{"formula": "NbSi7C4Ge4", "sg": "P3m1", "xc": "GGA-PBE", "remark": "doubtful: it includes the strain energy of another functional's geometry", "energy of formation [eV per atom]": 0.2}